First-principles data

zinc-blende CdTe (space group F-43m) was studied in SCAN, where its mean electron mass equals 0.08 electron masses. Experiment gives CdTe (F-43m) an electron mass of 0.096 m_e (cubic).

tetragonal Mg2NiPd (space group #123) was studied in DFT (LDA), where its volume equals 14.1 Å³ per atom.